Computed values

compound; space group; case; functional; remark; result
GaIn8Pt3; No. 221; aluminum atom occupying a platinum lattice site, 1 in every 6 substituted; r2SCAN+rVV10; -; substitution energy 2.1 eV
ZnMoNb2(110) surface; No. 123; d_slab = 4.6 Å; PBEsol; -; density of states within about 0.2 eV of the Fermi level 1.441 states/eV per atom
Al5AgCo4; No. 123; -; r2SCAN+rVV10; -; density of states within about 0.2 eV of the Fermi level 0.445 states/eV per atom
Y6CaSe8; No. 225; -; PET-MAD-S 1.6 (machine-learned potential); -; formation energy -2.1 eV per atom
Zn2Zr4ON; No. 38; -; HSE06; -; formation energy -1.3 eV per atom
Bi2InPd6; -; thin (10-10)-oriented layer, around 13 Å in thickness, indices relative to the ordered structure's axes, outermost Pd exchanged for Zn; PBEsol; -; density of states within about 0.2 eV of the Fermi level 0.380 states/eV per atom
Ni2Cu7; P-62m; neutral Cu vacancy (11-fold site), 27-atom cell, Ni-rich; MS-PBEl; doubtful: it includes the strain energy of another functional's geometry; formation energy 0.9 eV
PtSnO4(100) surface; No. 65; d_slab = 9.8 Å; rSCAN; -; work function 7.5 eV